DFT results

Q: What does r²SCAN+rVV10 give for an inhibitor layer of bis(dimethylamino)dimethylsilane (bound by SiMe2(NMe2)2 + H* → SiC4H12N* + C2H7N) on Cu₂O(100) with 5.6 bridging OH/nm² (model of native copper oxide) (inhibitor coverage 0.7 nm⁻² (molecules), 1.43 nm² cell)?
A: The mean surface-adsorbate Si-O bond length is 1.64 Å, the average Bader charge on each molecule's largest adsorbed fragment is 0.84 e and the inhibitor-induced change in the dipole moment of the cell, relative to the uninhibited surface, positive if its positive end points away from the surface is 0.19 e Å.

Task: estimate the r²SCAN+rVV10 result for a full inhibitor layer of (diethylamino)trimethylsilane (bound by SiMe3(NEt2) + H* → SiC3H9* + C4H11N) on amorphous HfO2 with 6.7 OH per nm² (1.19 nm² cell, 2.5 molecules per nm²) (remark: one patch of a glass that a learned potential made).
Answer: mean surface-adsorbate Si-O bond length 1.66 Å, average Bader charge on each molecule's largest adsorbed fragment 0.84 e and inhibitor-induced change in the dipole moment of the cell, relative to the uninhibited surface, positive if its positive end points away from the surface 0.13 e Å

Task: estimate the r²SCAN+rVV10 result for a full inhibitor layer of butyl(dimethylamino)dimethylsilane (bound by SiMe2(nBu)(NMe2) + H* → SiC6H15* + C2H7N) on a-Al₂O₃ (7.2 OH/nm²) (inhibitor coverage 2.7 nm⁻² (molecules), 1.11 nm² cell) (remark: one patch of a glass that a learned potential made; the slab has a lower form).
Answer: mean surface-adsorbate Si-O bond length 1.64 Å, average Bader charge on each molecule's largest adsorbed fragment 0.83 e and inhibitor-induced change in the dipole moment of the cell, relative to the uninhibited surface, positive if its positive end points away from the surface -0.11 e Å